Calculated properties

solid Mn(hfac)2(H2O)2, disordered molecular crystal modeled as ordered, space group C2/c, 2 formula units in the primitive cell by rev-vdW-DF2 (remark: this method missed its lab check on differences between like compounds; this functional's sublimation energies depend on the pseudopotentials) => static sublimation energy (no vibrations) 173.0 kJ/mol, sublimation enthalpy at 298 K (estimated as the static energy minus 2RT) 168.1 kJ/mol, energy to separate the crystal into unrelaxed molecules 208.3 kJ/mol, energy change of a free molecule on relaxing from its shape in the crystal -35.3 kJ/mol